L10 AuCu [P4/mmm, no. 123], Ge at the Au position (GeAu), 6.25% Ge / WC / density of states N(E) averaged over approximately EF ± 0.4 eV: 0.268 states/eV per atom
Ti₂CuAl₃ [P3m1, no. 156], neutral Al-on-Ti antisite (AlTi) (next to 3 Al, 3 Cu and 6 Ti), 24-atom cell / HSE / density of states N(E) averaged over approximately EF ± 0.4 eV: 0.459 states/eV per atom